Calculated properties

| Crystal | Space group | Case | Functional | Remark | Result |
|---|---|---|---|---|---|
| Ga1 Rh2 Si1 Y1 | P4/nmm | neutral Va_Si center, 30-atom host supercell, chemical potentials taken from the elemental phases | DFT (r2SCAN) | - | formation energy 3.17 eV |
| HfPdSi | P21/m | (010) surface, 3.9 Å film | rev-vdW-DF2 | doubtful: it includes the strain energy of another functional's geometry | surface energy γ 2.33 J/m² |
| Ga4 La9 (001) surface | I4/m | slab thickness = 7.6 Å | DFT (r2SCAN) | - | mean density of states in a window of roughly ±0.2 eV centred on EF 1.170 states/eV per atom |
| Cu2 Ge1 Pd6 | P-62m | - | DFT-PBEsol | - | frequency of the lowest Γ-point optical mode (negative values denote imaginary frequencies) 69.24 cm-1 |